| formula | symmetry | functional | result |
|---|---|---|---|
| Na3Y2US6 | C2/m | r²SCAN | sizes of spin moments (with spin-orbit coupling, U) 2.42 μB |
| CoPd3Pt4 | I4/mmm | r²SCAN | sizes of spin moments (with spin-orbit coupling, Co) 2.33 μB; sizes of spin moments (with spin-orbit coupling, Pt) 0.35 μB; net spin moment (with spin-orbit coupling) 4.54 μB per formula unit |
| HfFe4Al8 | I4/mmm | r²SCAN | sizes of spin moments (with spin-orbit coupling, Hf) 0.23 μB; sizes of spin moments (with spin-orbit coupling, Fe) 1.87 μB; net spin moment (with spin-orbit coupling) 6.38 μB per formula unit |
| Gd3WO6(BO3) | P63 | r²SCAN | sizes of spin moments (with spin-orbit coupling, Gd) 6.83 μB; net spin moment (with spin-orbit coupling) 6.97 μB per formula unit |
| Tl2UF6 | Immm | r2SCAN+U | sizes of spin moments (with spin-orbit coupling, U) 1.60 μB; net spin moment (with spin-orbit coupling) 1.91 μB per formula unit |
| Cs2CuPu3O12 | P-1 | r2SCAN+U | sizes of spin moments (with spin-orbit coupling, Cu) 0.59 μB; net spin moment (with spin-orbit coupling) 4.79 μB per formula unit |
| Cd2AuPuO6 | C2/m | r²SCAN | sizes of spin moments (with spin-orbit coupling, Pu) 2.43 μB; net spin moment (with spin-orbit coupling) 2.86 μB per formula unit |
| BiPaV2O8 | I-4m2 | r²SCAN | sizes of spin moments (with spin-orbit coupling, Pa) 0.19 μB; net spin moment (with spin-orbit coupling) 1.95 μB per formula unit |
| FeRh2Ir5 | I4/mmm | r²SCAN | sizes of spin moments (with spin-orbit coupling, Fe) 3.18 μB |
| KCeZnTe3 | Cmcm | r2SCAN+rVV10 | sizes of spin moments (with spin-orbit coupling, Ce) 1.04 μB |
| YCrSbO6 | P-31c | r2SCAN+U | sizes of spin moments (with spin-orbit coupling, Cr) 1.74 μB; net spin moment (with spin-orbit coupling) 2.00 μB per formula unit |
| UMnAsN | P4/nmm | r²SCAN | sizes of spin moments (with spin-orbit coupling, U) 1.41 μB; sizes of spin moments (with spin-orbit coupling, Mn) 3.72 μB |